Simulation summary

According to rev-vdW-DF2, Cu(cyclo[CCHCHCHCH])(P(CH3)3) adsorbed on Al/Cu-terminated η2-CuAl(001) (axes b < c < a) has a minimum adsorbate–surface Cu–Al distance of 2.44 Å, a minimum Cu(ads)-Cu(surf) bond distance of 2.59 Å, a minimum adsorbate–surface C–Al distance of 2.07 Å, an adsorbate Cu–P bond length of 2.22 Å, an adsorbate C–P bond length of 1.83 Å and an adsorbate Cu–C bond length of 2.14 Å.